DFT results

1. gaseous Mo(CO)5(NMe3)⁺, cation of: pentacarbonyl(trimethylamine)molybdenum: ωB97M-V//ωB97X-D3(BJ) ground-state spin multiplicity 2
2. gaseous Mo(CH3CH(CH3)O)F4: ωB97M-V//ωB97X-D3(BJ) ground-state spin multiplicity 2